Computed values

Crystal	Space group	Case	Method	Remark	Theoretical energy gap [eV]	lab value
cubic KVBr6	F-43m	-	GW (G0W0@r²SCAN)	-	1.88	-
Ru	-	+3.38% shear strain between [1-100] and [0001]	BEEF-vdW	-	0.00	unstrained Ru (hexagonal, P63/mmc): band gap 0 eV (a metal, no gap)
monoclinic Na2LaYSe4	P2/m	-	LDA	-	1.88	-
orthorhombic ScPd	Cmmm	-	HSE12s	-	0.00	ScPd (CsCl type, Pm-3m): band gap 0 eV (a metal, no gap)
CsMgIrCl6	P312	-	PBEsol+SOC	-	2.07	-
cubic ordered PbHf0.5Ti0.5O3	Fm-3m	-	GW (G0W0@HSE06)	doubtful: the step to a band edge, which was taken from another method's bands, may not hold here	3.30	-
tetragonal Ba3GeS4	P4/mmm	-	mBJ	-	1.78	-
PtNi2Ge4	R-3m	+2.4% biaxial strain in the (0001) plane	r²SCAN	-	0.00	-
rhombohedral Lu2CCl2	R-3m	+1% uniaxial strain along [1-100]	r²SCAN+D3(BJ)	-	1.20	-
monoclinic MgY2Se4	C2	-	LDA	-	2.20	-
tetragonal V4CrRu	P4/mmm	on the lattice of V4WRu	r²SCAN	-	0.00	-
triclinic C16H4Cl4N4	P-1	+1% biaxial strain in the (001) plane	HSE06+D3(BJ)	-	2.35	-